r2SCAN gives a nearest-neighbor Hf(Al)–N(O) pair in theta-Al2O3 (C2/m, monoclinic) an E(2+/+) - E_VBM of -0.25 eV, an E(+/0) - E_VBM of 0.79 eV, an E(0/-) - E_VBM of 5.27 eV and an E(-/2-) - E_VBM of 5.53 eV.
r²SCAN with HSE06 band edges predicts that a La(i) center in monoclinic La2O5Si (P2_1/c, monoclinic) has a zero-phonon line (ZPL) for hole capture at q = +2 of 4.38 eV, a Franck-Condon shift dFC for capture of a hole by a center of charge +2 of 0.76 eV, a mean energy of the phonons coupled to hole capture by a centre of charge +2 of 56 meV, a HR factor S, lower limit (h⁺ capture, charge state +2) of 13.6, a classical activation energy for non-radiative capture of a hole by the defect with charge +2 of 4.27 eV and a peak emission energy Eem for hole capture at charge +2 (if radiative) of 3.61 eV.
HSE06 gives a nearest-neighbor V(Mg)–H(i) pair in rock-salt MgO an E(+/0) - E_VBM of 0.24 eV, an E_CBM - E(+/0) of 6.30 eV, an E(0/-) - E_VBM of 0.72 eV, an E_CBM - E(0/-) of 5.83 eV, an E(-/3-) - E_VBM of 6.51 eV and an E_CBM - E(-/3-) of 0.03 eV.
HSE06 predicts that vanadium replacing copper in tetragonal AgCdCuS4Si (I-4, tetragonal) has an E(2+/+) - E_VBM of 0.32 eV, an E_CBM - E(2+/+) of 1.79 eV, an E(+/0) - E_VBM of 2.11 eV and an E_CBM - E(+/0) of 0.00 eV.
r²SCAN+rVV10 with HSE06 band edges gives Cs vacancy in Cs2Sn(NH2)6 (P-3) (in equilibrium with the phases into which the crystal would decompose) (remark: further charges may be stable) a formation energy E_f of the defect with charge 0 for a Fermi level at the top of the valence band of 2.50 eV and a formation energy E_f of the defect with charge -1 for a Fermi level at the top of the valence band of 4.11 eV.
r2SCAN predicts that the (0001) hexagonal GeMnPd surface (P-62m, hexagonal) (top layer Mn3Ge, then Pd3Ge2) has an E_vac − EF of 3.92 eV.
r²SCAN+rVV10 gives rhombohedral Br6Na2Pt (R-3, rhombohedral) a V/N of 27.5 Å^3/atom.
r2SCAN predicts that the (20-1) monoclinic Ag2Ga2S3Te surface (C2, monoclinic) (top layer S, then Ga, from the bulk band edges) has an IP of 5.82 eV.
DD-RSH-CAM gives a Pb(Bi) center in orthorhombic Bi2GeO5 (Cmc2_1, orthorhombic) an E(+/-) - E_VBM of 1.68 eV and an E_CBM - E(+/-) of 3.20 eV.
HSE06 predicts that the (101) tetragonal AgCu2PSe4 surface (I-42m, tetragonal) (top layer half a layer of Ag, then Se, from the bulk band edges) has an EA of 3.95 eV.
r2SCAN predicts that monoclinic CuFeLaMgO6 (Pc, monoclinic) has a V/N of 10.7 Å^3/atom.
HSE06 gives a Cr(In) center in tetragonal AsInS4 (I-4, tetragonal) an E(+/0) - E_VBM of 0.50 eV, an E_CBM - E(+/0) of 2.44 eV, an E(0/-) - E_VBM of 1.62 eV and an E_CBM - E(0/-) of 1.32 eV.
HSE06 predicts that a V(S) center in wurtz-stannite AgCd2GaS4 (on the 4b lattice site at 0.23, 0.67, 0.61) (remark: further charges may be stable) has an E(2+/0) - E_VBM of 1.19 eV and an E_CBM - E(2+/0) of 1.03 eV.
r2SCAN predicts that a nearest-neighbor N(O)–Sn(Ga) pair in monoclinic GaInO4Zn (P2/m, monoclinic) (ordered alloy) has a pair binding energy (positive means attraction) for (N(O)–Sn(Ga))^+ formed from N(O)^0 + Sn(Ga)^+ of 0.01 eV and a pair binding energy (positive means attraction) for (N(O)–Sn(Ga))^0 formed from N(O)^- + Sn(Ga)^+ of 0.79 eV.
r2SCAN predicts that the (210) surface of LiH2PO3 (Pna21) (ending in LiH3O2 over O) has a height of occupied surface states above the valence-band maximum (VBM) of 0.31 eV and an isotropic surface stress f (tensile positive) of -0.1 N/m.
r²SCAN+U gives a random alloy of MnxFe1−xSiO3 (x = 0.5) (P2_1/c, monoclinic) an average magnitude of the local Fe spin moment (atomic spheres) of 3.42 μB and an average magnitude of the local Mn spin moment (atomic spheres) of 4.18 μB.
r2SCAN gives the (01-11) trigonal MgN2Zn2 surface (P-3m1, trigonal) (top layer N, then MgZn2, from the bulk band edges) an EA of 2.53 eV.
r²SCAN with HSE06 band edges gives a V(Ti) center in rhombohedral CaO6Sc2Ti (R3, rhombohedral) (growth conditions giving the lowest defect formation energy) a formation energy E_f of the defect with charge +4 for a Fermi level at the top of the valence band of 2.98 eV, a formation energy E_f of the defect with charge +3 for a Fermi level at the top of the valence band of 3.54 eV, a formation energy E_f of the defect with charge +1 for a Fermi level at the top of the valence band of 5.49 eV, a formation energy E_f of the defect with charge 0 for a Fermi level at the top of the valence band of 6.75 eV, a formation energy E_f of the defect with charge -1 for a Fermi level at the top of the valence band of 8.51 eV and a formation energy E_f of the defect with charge -2 for a Fermi level at the top of the valence band of 9.97 eV.
r²SCAN+U gives the (201) surface of Mg4MnO5 (C2/m) (ending in half a plane of Mn over O) a surface energy per unit area of 1.43 J/m^2.
r²SCAN with HSE06 band edges gives Li vacancy in Li3AlF6 (Pna21) (site 4a at 0.13 0.65 0.49) (remark: further charges may be stable) a 0–0 transition energy for electron capture starting from charge state 0 of 7.69 eV, an E_rel (e⁻ capture at q = 0) of 2.56 eV, a mean phonon energy Eph for capture of an electron by the 0 charge state of 54 meV, a HR factor S, lower limit (e⁻ capture, charge state 0) of 47.3, a classical barrier for nonradiative electron capture in the 0 charge state of 2.56 eV and an Eem (radiative e⁻ capture, initial charge 0) of 5.13 eV.
HSE06 predicts that a Ca(i) center in rhombohedral Ca2O8Pt3 (R-3m, rhombohedral) (remark: further charges may be stable) has an E(2+/0) - E_VBM of 1.58 eV and an E_CBM - E(2+/0) of 1.34 eV.
r²SCAN+rVV10 gives the (110) tetragonal SeTe surface (I4/mmm, tetragonal) (top layer SeTe, then SeTe) a surface energy per unit area of 0.32 J/m^2.
r²SCAN+rVV10 with HSE06 band edges predicts that a N(Se) center in monoclinic SSeSi (C2/m, monoclinic) (remark: further charges may be stable) has a 0–0 transition energy for electron capture starting from charge state 0 of 1.73 eV, an E_rel (e⁻ capture at q = 0) of 0.72 eV, a mean phonon energy Eph for capture of an electron by the 0 charge state of 51 meV, a HR factor S, lower limit (e⁻ capture, charge state 0) of 14.0, a classical barrier for nonradiative electron capture in the 0 charge state of 0.36 eV and an Eem (radiative e⁻ capture, initial charge 0) of 1.01 eV.
r²SCAN with HSE06 band edges gives a Co(Mg) center in wurtzite-stannite Cu2MgS4Si a no. of unpaired e⁻ (charge 0) of 3 and a no. of unpaired e⁻ (charge -1) of 2.
r²SCAN with HSE06 band edges gives an O(i) center in triclinic CuO6Y3 (P-1, triclinic) (remark: further charges may be stable) a no. of unpaired e⁻ (charge 0) of 0.00, a no. of unpaired e⁻ (charge -1) of 1 and a no. of unpaired e⁻ (charge -2) of 0.00.
r²SCAN+rVV10 gives trigonal In2Te4V (P-3m1, trigonal) a monolayer electron affinity of 3.80 eV, a net magnetic moment of the monolayer of 3 μB per formula unit, a vertical distance between the top and bottom atoms of a layer of 10.87 angstrom, a layer strain upon isolation from the bulk of 0.0 %, a d_interlayer (bulk) of 14.26 angstrom and a shortest interlayer contact of 4.20 angstrom.
r²SCAN+rVV10 with HSE06 band edges predicts that a V(Al) center in tetragonal Al2BaTe4 (P4/nbm, tetragonal) (2d position, fractional coordinates 0.75, 0.25, 0.5) has a 0–0 transition energy for electron capture starting from charge state 0 of 1.14 eV and an E_rel (e⁻ capture at q = 0) of 1.27 eV.
r²SCAN+U predicts that the (101) monoclinic FeIn3O10Ti2 surface (P2_1, monoclinic) (top layer O, then 2 O) has a surface energy per unit area of 1.03 J/m^2.
r2SCAN gives the (100) monoclinic O7P2Pd2 surface (C2/c, monoclinic) (top layer half a layer of Pd, then O) a computed surface electronic gap of 0.89 eV.
r²SCAN+U gives the (10-1) monoclinic KMnF4·H2O surface (C2/c, monoclinic) (top layer H, then HO) an on-site magnetic moment μ of the outermost Mn atoms of 3.23 μB.
HSE06 gives the (31-1) surface of Sr2Cu2ZrS5 (C2/m) (ending in Cu over SrS, from the bulk band edges) an EA of 3.57 eV.
r2SCAN predicts that the (001) orthorhombic TaVW surface (Imma, orthorhombic) (top layer half a layer of V, then Ta) has an isotropic surface stress f (tensile positive) of 3.7 N/m.